The Rh_Au defect in intermetallic Nb3Au (Pm-3n) (1 of 8 replaced) was studied in GGA-PBEsol, where its energy of substitution equals -0.61 eV. The Sb_Te defect in rubidium gold telluride RbAuTe (P63/mmc) (1 of 8 replaced) was studied in MACE-MPA-0+D3(BJ) (machine-learned potential), where its energy of substitution equals 0.83 eV.